4H-carborundum, oxygen interstitial, polytype 4H, charge state 0 | r2SCAN (remark: its structure depends on the supercell's size) | shortest O–C interatomic distance 1.41 Å | shortest O–Si interatomic distance 1.58 Å | distance between O and its 2nd closest neighboring Si atom 2.28 Å | 3rd shortest O–Si interatomic distance 2.31 Å | separation between oxygen and its 4th closest neighboring silicon atom 2.32 Å | distance between O and its 2nd closest neighboring C atom 2.32 Å
YPd3S4 (space group Pm-3n), r2SCAN structure | HSE06 | ρ₀λ product (constant mean free path approximation) 28.7 ×10⁻¹⁶ Ω m²
bare Si(100), with buckled dimers (p(2×2)), C atom (bonded to 3 H and N; one of 4 alike) of intact adsorbed SiH2(NMe2)2, coverage 0.85 per nm² | HSE06 ΔSCF on r2SCAN+rVV10 geometries (remark: not checked against measurements; partly dissociated, with a bond stretched by over 18%) | core-level C 1s binding-energy shift (relative to C bonded to 3 H and N in gaseous SiH2(NMe2)2) -0.14 eV
m-HfO2 (011) slab in vacuum (P21/c, 8 cation layers), NH-for-O exchange at a coverage of 3 per 37 Å² on each surface | r2SCAN+rVV10 (remark: not checked against measurements; sensitive to the arrangement of H; the k-mesh can miss a band edge) | mean electron affinity χ of the two faces, referenced to the bulk conduction band minimum 1.05 eV
reaction FeCl2(CO)2(g) → FeCl2(CO)(g) + CO(g) | ωB97M-V//ωB97X-D3(BJ) (remark: not checked against measurements) | bond dissociation energy at 0 K 0.49 eV
amorphous SiO2 with 4.1 OH per nm², reaction O-H* + SiCl4 → O-SiCl3* + HCl (first ligand exchange), 1.45 nm² cell | HSE06-D3(BJ)//r2SCAN+rVV10 (remark: not checked against measurements; one patch of a glass that a learned potential made) | reactant adsorption energy (negative if bound) -0.77 eV | reaction energy ΔE, separated reactants → separated products -0.35 eV | reaction energy for the lowest-energy site found, between separated reactants and separated products -0.71 eV | ΔE_rxn from the separated reactants to the adsorbed products, prior to desorption -0.71 eV | energy of desorption of the gaseous product 0.36 eV
Ta2O5 in the amorphous state, reaction Ta-O + NH3 → Ta-NH2 + H-O of one molecule with one Ta-O bond, in the activated complex for reaction at Ta in 6-fold O coordination, cleaving a typical 2.02 Å bond to O that links 2 Ta at an angle of 167° | r2SCAN+rVV10 (remark: a learned potential made the glass; other bonds change too; the attacked bond doesn't fully break; a higher saddle may lie on the way) | Ta–O distance (attacked atom to leaving atom) 2.18 Å | distance between the attacked Ta and the N of the molecule 2.55 Å | distance d(N–H) between the molecule's N and the H being transferred 1.80 Å | interatomic distance between the departing O and the migrating H 1.00 Å
hydroxylated α-Al2O3(0001), with 15.3 bridging OH per nm², C atom (bonded to 2 H, C and Al; one of 3 alike) of intact adsorbed AlEt3, coverage 0.73 per nm² | HSE06 ΔSCF on r2SCAN+rVV10 geometries (remark: not checked against measurements) | C 1s binding energy shift relative to C bonded to 2 H, C and Al in gas-phase triethylaluminum -1.83 eV
InGaZnO4 (indium gallium zinc oxide) (space group P2/m), zinc vacancy, ordered-cation model, N↑ − N↓ equivalent to 0 μB at q = 0 and 1 μB at q = -1, q = 0 not in its lowest-energy configuration but a metastable one | DD-r2SCAN (remark: one charge is never the lowest (negative U); may be a broken-symmetry spin state; the carrier changes its orbital on the way; other motions may carry the capture; such barriers missed their lab check, and real ones can be far lower) | Marcus barrier for electron capture in charge state 0 0.56 eV
dissociative electron attachment to gas-phase CrI3 yielding CrI2⁻ + I | r2SCAN-D4//ωB97X-D3(BJ) (remark: not checked against measurements) | thermodynamic threshold (T = 0 K) -1.00 eV
Co at the Σ5 (310)[001] symmetric tilt grain boundary in fcc Ir, one solute atom per 0.94 nm² | r2SCAN (remark: only its sign was checked against measurements) | ΔW_sep per solute atom (Rice-Wang), as-cleaved solute site, negative for embrittlement 0.18 eV | segregation-induced change in ideal work of fracture per unit area, solute staying at its as-cleaved site 0.03 J/m2
pristine TiN (100) facet, surface Ti atom (bonded to 5 N, and to N of the adsorbate; 0.1 Å below the adsorbate-free surface's top heavy atom) beside intact adsorbed N2, coverage 0.86 × 10¹⁴ cm⁻² | PBEsol ΔSCF on r2SCAN+rVV10 geometries (remark: its lab check passed, but had no case like this) | Ti 2p3/2 core-level shift with respect to the substrate line -0.05 eV
amorphous 2:2:1 indium-gallium-zinc oxide, O atom (neighbours Ga at 1.84 Å (which has 4 O), In at 2.11 Å (5 O), In at 2.16 Å (5 O)), no defects, quench #4 | r2SCAN ΔSCF (remark: not checked against measurements; a learned potential made the glass) | XPS chemical shift ΔEb of the O 1s level relative to its mean in the defect-free film -0.14 eV
wurtzite ZnO (space group P63mc), Ni on Zn's site, charge +1, spin 3/2, about C3v symmetry, nucleus: O with 4 Zn at 1.95 to 1.98 Å, 4.96 Å from the atom with the most spin, mean of 6 alike | r2SCAN on HSE06 geometries | ¹⁷O CQ -0.47 MHz | site spin magnetisation (Voronoi-cell integration) 0.007 electrons
NH2/NH-terminated a-Si3N4 (4.3 NH2 nm⁻², 4.3 NH nm⁻²), Si atom (in C3H9Si; bonded to 3 C, and to N of the surface) of the adsorbed product of the step N-H* + SiMe3(NMe2) → N-SiMe3* + HNMe2, coverage 0.86 × 10¹⁴ cm⁻² | r2SCAN+rVV10 (remark: one small patch, and a learned potential made the glass; the surface is metastable, as it has a lower form; the product may have lower forms) | distance from Si to its nearest bonded C neighbour 1.87 Å | maximum Si–C bond length 1.88 Å | adsorbate–surface Si–N bond length 1.72 Å | height z (z = 0 at the top heavy atom of the adsorbate-free surface) 0.7 Å
Si-substituted perovskite BaTiO3 (1 Si on Ti sites per 8 formula units), stress-free R3m reference state, axes apc ≤ bpc ≤ cpc, monodomain at 0 K, fixed-strain boundary conditions | LDA (remark: the same calculation in r2SCAN+rVV10 missed its lab check; functionals give different space groups; the cell is polar, so this may be a frozen ferroelectric's response) | average static permittivity ⟨εs⟩ 119 | static εr (E ∥ a) 119 | static permittivity εb 119 | εc(0) 119